Simulation summary

We ran an optimally tuned hybrid (PBE-based, with a spin-orbit correction) on cubic perovskite BaO3Zr and found that its theoretical excess of the least direct gap over the band gap, by the optimally tuned hybrid is 0.23 eV.
We ran r2SCAN+rVV10 on trigonal C3SbSnTa2Zr2 (P3m1) and found that its magnetic moment is 0.00 μB/atom.